DFT results

Calculations on scheelite VSmO₄ (at T = 300 K) with r2SCAN yield a frequency below which heat is carried in 100 nm grains (50%) of 84 cm-1 and a frequency below which heat is carried in 100 nm grains (90%) of 277 cm-1.

Calculations on Bi₂ErO₄Br (P4/mmm) (at T = 300 K) with r2SCAN yield a frequency below which heat is carried in 100 nm grains (50%) of 71 cm-1 and a frequency below which heat is carried in 100 nm grains (90%) of 324 cm-1.

With r2SCAN+rVV10, we obtain for GaLaSe₂ (Pm) (at T = 300 K) a frequency below which heat is carried in 100 nm grains (50%) of 61 cm-1 and a frequency below which heat is carried in 100 nm grains (90%) of 122 cm-1.

With r2SCAN+rVV10, we obtain for NaKTe (Pnma) (at T = 300 K) a frequency below which heat is carried in 100 nm grains (50%) of 40 cm-1 and a frequency below which heat is carried in 100 nm grains (90%) of 75 cm-1.

Calculations on ZrCoSbO₆ (P4₂nm) (at T = 600 K) with r2SCAN+U yield a frequency below which heat is carried in 100 nm grains (50%) of 92 cm-1 and a frequency below which heat is carried in 100 nm grains (90%) of 285 cm-1.

Calculations on Al₂Ca₃As₄ (Pnnm) (at T = 600 K) with r2SCAN yield a frequency below which heat is carried in 100 nm grains (50%) of 74 cm-1 and a frequency below which heat is carried in 100 nm grains (90%) of 179 cm-1.

Calculations on Y2Ti2O5S2 (I4/mmm) (at 600 K) with r2SCAN yield a frequency below which heat is carried in 100 nm grains (50%) of 104 cm-1 and a frequency below which heat is carried in 100 nm grains (90%) of 358 cm-1.

Calculations on monoclinic LaS₂ (at T = 300 K) with r2SCAN yield a frequency below which heat is carried in 100 nm grains (50%) of 70 cm-1 and a frequency below which heat is carried in 100 nm grains (90%) of 147 cm-1.